Calculated properties

compound	symmetry	theory	computed absorption onset relative to the band gap [eV]	direct optical absorption onset E_onset at 10 μm⁻¹ [eV]	direct contribution to the absorption coefficient at 589 nm [per μm]	limiting efficiency of a 0.5-micrometre-thick solar cell based on the direct absorption spectrum [%]
C15H12S4	P21212	r2SCAN+rVV10 shifted to the HSE06 gap	0.15	2.80	0.00	7.5